DFT results

We ran SevenNet-0 (machine-learned potential) on hcp Ni and found that its lowest optical phonon at the zone centre (negative if imaginary) is 140.8 cm⁻¹.
When ordered CdBr₁.₅Cl₁.₅ (C2) (external pressure of 1.5 GPa) is calculated with DFT-PBEsol, the lowest optical phonon at the zone centre (negative if imaginary) is 35.92 cm⁻¹, the mean electronic relative permittivity is 4.245 and the long-wavelength refractive index (mean over directions) is 2.060.